amorphous Al₀.₇₄Hf₀.₂₆O₁.₆₃; r2SCAN+rVV10 (remark: a learned potential made the glass); harmonic heat capacity at 500 K 0.603 J g⁻¹ K⁻¹; harmonic heat capacity at 600 K 0.631 J g⁻¹ K⁻¹